{"formula": "fluorinated monoclinic HfO2(-111) surface (18.3 F/nm²)", "case": "surface Hf atom (bonded to 3 O and 4 F, and to O of the adsorbate; 2.1 Å below the adsorbate-free surface's top heavy atom) beside intact adsorbed acetone, at a coverage of 0.76/nm²", "xc": "PBEsol ΔSCF on r²SCAN+rVV10 geometries", "remark": "its lab check passed, but had no case like this; the surface is metastable, as it has a lower form; a bond of the surface opens; less sure for a transition metal in a compound", "ΔBE(Hf 4f7/2) vs. the substrate peak [eV]": 0.93}